Computed values

Formula	System	Method	Remark	Bader charge of Hf (ground state) [e]	Bader charge of Hf (with the core hole, counting its charge) [e]
amorphous HfO2 with 6.7 F per nm²	surface Hf atom (bonded to 5 O and F, and to Cl of the adsorbate; 3.4 Å below the adsorbate-free surface's top heavy atom) beside reacted Si2Cl6 (split into Cl5FSi2 (with F from the slab, on Hf) and Cl (on Hf)), coverage 0.84 per nm²	r2SCAN on r2SCAN+rVV10 geometries	one small patch, and a learned potential made the glass; the surface is metastable, as it has a lower form; other products may be lower	2.62	2.76